Simulation summary

Within PET-OMAD-S (machine-learned potential), the (010) face of Zn5Pt6Zr (Cmmm, No. 65) (18.0 Å slab) is found to have a surface energy σ of 1.61 J/m^2. The (10-10) surface of Y3GeTe2 (P-3m1) (11.0 Å film) was studied in r2SCAN+SOC (remark: doubtful: it includes the strain energy of another functional's geometry), where its surface energy σ equals 1.11 J/m^2.